Calculated properties

β-Si3N4(0001) with 6.0 NH2 and 6.0 NH per nm², etch step (*N)2(*NH)SiBr + HF(g) + H2O(g) → (*N)2(*NH)SiF + HBr(g) + H2O(g) (HF replacing Br, with H2O as the proton's relay), 1.50 nm² cell | HSE06-D3(BJ)//r²SCAN+rVV10 with a CCSD(T) cluster correction (remark: not checked against measurements; a proton is already shared or passed in the adsorbed state) | energy of co-adsorption of both molecules prior to reaction (exothermic negative): -1.17 eV
hydrogen-terminated germanium (110) with one Ge-H bond per top-layer atom, etch step (*Ge)Ge(OH)3 + H2O(g) + NH3(g) → *GeH + Ge(OH)4(g) + NH3(g) (H2O breaking the last Ge-Ge back bond, with NH3 as the proton's relay; once the site has reacted with 2 H2O), 1.36 nm² slab model | r²SCAN+rVV10 (remark: not checked against measurements) | energy of co-adsorption of both molecules prior to reaction (exothermic negative): -1.02 eV
SiO2(101) surface in the α-cristobalite phase with a silanol number of 4.9 OH/nm² (single silanols), etch step (*O)3Si(NH2) + HF(g) + H2O(g) → (*O)2SiF(NH2) + *OH + H2O(g) (HF breaking the Si-O back bond, with H2O as the proton's relay), 1.63 nm² slab model | HSE06-D3(BJ)//r²SCAN+rVV10 (remark: not checked against measurements; a proton is already shared or passed in the adsorbed state; other bonds change too) | energy of co-adsorption of both molecules prior to reaction (exothermic negative): -1.55 eV